Computed values

Formula  System  Theory  Remark  Result
amorphous In-Zn-O with In:Zn = 5:1  O atom (neighbours In at 2.07 Å (which has 5 O), In at 2.08 Å (5 O), In at 2.08 Å (6 O)), sample 6, generated by quenching, no defect introduced, smeared by 1 eV, energy axis anchored to the peak position measured for ZnO  r2SCAN with a full core hole  such values missed their lab check; a learned potential made the glass  O K-edge onset energy (σ = 0.25 Mb) 531.35 eV; absorption-weighted mean photon energy ⟨E⟩ at the O K edge from 528 to 548 eV 538.61 eV; energy of the 1st of 3 peaks in the oxygen K-edge X-ray absorption spectrum 533.1 eV; O K-edge NEXAFS peak energy (2nd peak out of 3) 539.9 eV; O K-edge XANES peak position (peak 3 of 3) 547.1 eV
Ga₂O₃ in the amorphous state  O atom (neighbours Ga at 1.81 Å (which has 4 O), Ga at 1.84 Å (4 O), Ga at 2.16 Å (5 O)), sample 7, generated by quenching, no defect introduced, smeared by 1 eV, energy axis anchored to the peak position measured for ZnO  r2SCAN with half a core hole  such values missed their lab check; a learned potential made the glass  O K-edge onset energy (σ = 0.25 Mb) 532.29 eV; absorption-weighted mean photon energy ⟨E⟩ at the O K edge from 528 to 548 eV 539.41 eV; energy of the 1st of 4 peaks in the oxygen K-edge X-ray absorption spectrum 534.1 eV; O K-edge NEXAFS peak energy (2nd peak out of 4) 537.0 eV; O K-edge XANES peak position (peak 3 of 4) 540.0 eV; photon energy of the 4th of 4 absorption maxima at the oxygen K edge 545.8 eV
amorphous Ga-Zn-O with Ga:Zn = 1:1  O atom (of a hydroxyl; neighbours Ga at 1.90 Å (which has 4 O), Zn at 2.14 Å (4 O), Zn at 2.33 Å (4 O); H at 0.989 Å; 0.99 Å from the defect) at interstitial H (charge +1; as a hydroxyl; nearest metals Ga at 2.4 Å, Ga at 2.6 Å, Zn at 2.6 Å, Zn at 2.6 Å and Zn at 2.6 Å), broadened by 1 eV, energy scale aligned to the experimental peak of ZnO  LAK with a full core hole on r2SCAN geometries  such values missed their lab check; a learned potential made the glass; includes a lasting rearrangement of the glass  O K-edge onset energy (σ = 0.25 Mb) 533.70 eV; absorption-weighted mean photon energy ⟨E⟩ at the O K edge from 528 to 548 eV 539.52 eV; position of the only O K-edge absorption peak 538.4 eV
amorphous mixed oxide of indium, gallium and zinc in the atomic proportions 3:2:1  O atom (neighbours Ga at 1.85 Å (which has 4 O), In at 2.12 Å (5 O), In at 2.25 Å (6 O)), sample 8, generated by quenching, no defect introduced, smeared by 1 eV, energy axis anchored to the peak position measured for ZnO  LAK with a full core hole on r2SCAN geometries  such values missed their lab check; a learned potential made the glass  O K-edge onset energy (σ = 0.25 Mb) 531.69 eV; absorption-weighted mean photon energy ⟨E⟩ at the O K edge from 528 to 548 eV 538.04 eV; energy of the 1st of 4 peaks in the oxygen K-edge X-ray absorption spectrum 533.9 eV; O K-edge NEXAFS peak energy (2nd peak out of 4) 536.1 eV; O K-edge XANES peak position (peak 3 of 4) 538.6 eV; photon energy of the 4th of 4 absorption maxima at the oxygen K edge 544.7 eV